r2SCAN meta-GGA gives a neutral Ge antisite on the Sn site in orthorhombic SnGeSe2 in Pmc21, no. 26 (32-atom supercell, referenced to the pure elements) (remark: doubtful: it includes the strain energy of another functional's geometry) a formation enthalpy of 0.56 eV. GGA-PBEsol predicts that the (110) surface of gamma-TiAl in P4/mmm (4.0 Å film) has a work function of 3.97 eV. AM05 gives cubic CsMnF3 in Pm-3m a calculated largest E_g near the Fermi energy of 3.038 eV and a calculated occupied-unoccupied gap of 3.038 eV. r2SCAN meta-GGA predicts that a 2D form of tungsten ditelluride (WTe2) has an E_vac − E_VBM of 4.80 eV.